With DFT (LDA), we obtain for a S_{As} center (site 3 of 3) in Al6PAs3Sb2 (P1, #1) (1 in every 6 substituted) (remark: doubtful: it includes the strain energy of another functional's geometry) a substitution energy of -0.10 eV.

With PW91, we obtain for a Sb_{Sn} center in SnS2 (I41/amd, #141) (1 in every 8 substituted) (remark: doubtful: it includes the strain energy of another functional's geometry) a substitution energy of 0.92 eV.

With vdW-DF2, we obtain for Bi substituting for Pb in PbSnSSe (R3m) (1 in 7) (remark: doubtful: it includes the strain energy of another functional's geometry) a substitution energy of 1.40 eV.

Calculations on vanadium on the tungsten site (next to 6 S) in WSSe (P-6m2, #187) (1 in every 8 substituted) with DFT (LDA) (remark: doubtful: it includes the strain energy of another functional's geometry) yield a substitution energy of -0.26 eV.

With PET-OMat-S (machine-learned potential), we obtain for an Al_{Hg} center in Cd3HgS2Se2 (Pm, #6) (1 in every 4 substituted) a substitution energy of -1.58 eV.

With MACE-MPA-0 (machine-learned potential), we obtain for Sb substituting for Te (site 1 of 2) in Pb5SSe2Te2 (Cm) (1 in 6) a substitution energy of 1.27 eV.

Calculations on a C_{N} center (next to 3 Al and 1 Ga) in ordered Ga0.5Al0.5N (P3m1, #156) (1 in every 18 substituted) with DFT (PBEsol) yield a substitution energy of 4.75 eV.

Calculations on Sn substituting for Ge (site 2 of 2) in GeSi4 (Cm) (1 in 6) with PET-OMat-S (machine-learned potential) yield a substitution energy of 0.55 eV.

Calculations on a Sn_{Ge} center in Y2Ge2Te5 (P-3m1, #164) (1 in every 8 substituted) with DFT (LDA) (remark: doubtful: it includes the strain energy of another functional's geometry) yield a substitution energy of -0.28 eV.

With revPBE, we obtain for a Ga_{Si} center in ordered Pt2Ge0.5Si0.5 (C2/m, #12) (1 in every 4 substituted) (remark: doubtful: it includes the strain energy of another functional's geometry) a substitution energy of 0.68 eV.

Calculations on a Re_{W} center (site 1 of 2) in ordered Mo0.25W0.75S2 (Imm2, #44) (1 in every 6 substituted) with PBE+D3(BJ) yield a substitution energy of 1.68 eV.

Calculations on a Cl_{O} center (next to 1 Si and 2 Sn) in ordered Sn0.75Si0.25O2 (Cmmm, #65) (1 in every 16 substituted) with DFT (PBEsol) yield a substitution energy of 3.93 eV.

With DFT (PBEsol), we obtain for a Sc_{Ti} center (site 2 of 2) in ordered TiSi0.75Ge0.25 (Fmmm, #69) (1 in every 16 substituted) a substitution energy of 0.17 eV.

Calculations on N substituting for C in TiNbInC (P-6m2) (1 in 8) with DFT (r2SCAN) (remark: doubtful: it includes the strain energy of another functional's geometry) yield a substitution energy of -1.24 eV.

Calculations on a Sn_{W} center (site 1 of 2) in WN (P63/mmc, #194) (1 in every 16 substituted) with DFT (PBEsol) (remark: doubtful) yield a substitution energy of 3.94 eV.

Calculations on Sb substituting for Sn (site 1 of 2) in Sn2GeSiO8 (Imm2) (1 in 8) with vdW-DF-cx (remark: doubtful: it includes the strain energy of another functional's geometry) yield a substitution energy of 1.85 eV.

Calculations on a Ge_{Al} center in ordered In0.25Al0.75As (P-43m, #215) (1 in every 12 substituted) with PBEsol+D3(BJ) (remark: doubtful: it includes the strain energy of another functional's geometry) yield a substitution energy of 1.72 eV.

With DFT (LDA), we obtain for a C_{P} center in Ga3PAs2 (P3m1, #156) (+0.5% (0001) biaxial strain ({111} of the parent cubic lattice), 1 out of 4 replaced) (remark: doubtful: it includes the strain energy of another functional's geometry) a substitution energy of 3.48 eV.

Calculations on an Y_{Sr} center (12-fold site) in Ruddlesden–Popper Sr3Ti2O7 (1 in every 6 substituted) with DFT (PBEsol) (remark: doubtful: it includes the strain energy of another functional's geometry) yield a substitution energy of 0.21 eV.

With PET-OMat-S (machine-learned potential), we obtain for Sb substituting for Si in GeSiO4 (P-421m) (1 in 4) a substitution energy of 5.72 eV.

Calculations on a W_{Ta} center in ferroelectric LiTaO3 (1 in every 8 substituted) with RPBE (remark: doubtful: it includes the strain energy of another functional's geometry) yield a substitution energy of 3.53 eV.

With PET-OMAD-S (machine-learned potential), we obtain for an Al_{Ga} center in ordered In0.75Ga0.25N (P3m1, #156) (1 in every 4 substituted) a substitution energy of -1.56 eV.

With DFT (PBEsol), we obtain for Al substituting for Zn in rock-salt ZnO (Fm-3m) (1 in 16) a substitution energy of -2.45 eV.

Calculations on Cd substituting for Mg (site 3 of 3) in LiMg7 (P-6m2) (under +0.5% of biaxial strain in the (0001) plane, 1 in 21) with DFT (r2SCAN) yield a substitution energy of -0.21 eV.

Calculations on a Sb_{Se} center in HfSe2 (P-3m1, #164) (biaxial ε∥ = -3% on (0001), doping level 1/18) with PET-MAD-S 1.6+D3(BJ) (machine-learned potential) yield a substitution energy of 2.66 eV.

Calculations on I substituting for S in a sheet of Al4Te2SeS (1 in 4) with DFT (LDA) (remark: doubtful: it includes the strain energy of another functional's geometry) yield a substitution energy of 1.35 eV.

With DFT (PBEsol), we obtain for N substituting for O in cubic SrTiO3 (Pm-3m) (1 in 24) (remark: doubtful) a substitution energy of 5.31 eV.

Calculations on P substituting for S (next to 3 W) in NbWS4 (P-6m2) (1 in 16) with DFT (PBE) (remark: doubtful: it includes the strain energy of another functional's geometry) yield a substitution energy of 1.77 eV.

Calculations on an Y_{Hf} center in AgHf2Sb3 (P-4m2, #115) (1 in every 8 substituted) with SevenNet-l3i5 (machine-learned potential) yield a substitution energy of -0.91 eV.

With DFT (LDA), we obtain for a B_{Si} center (site 3 of 10) in Ge2Si5 (R3m, #160) (1 in every 30 substituted) (remark: doubtful: it includes the strain energy of another functional's geometry) a substitution energy of 0.69 eV.

Calculations on a Pt_{Co} center (site 2 of 2) in MgCo2 (P63/mmc, #194) (1 in every 24 substituted) with MACE-MPA-0 (machine-learned potential) yield a substitution energy of -1.13 eV.

With PET-OMAD-S (machine-learned potential), we obtain for a W_{Ti} center in Hf2TiCN2 (I4mm, #107) (1 in every 5 substituted) a substitution energy of 3.30 eV.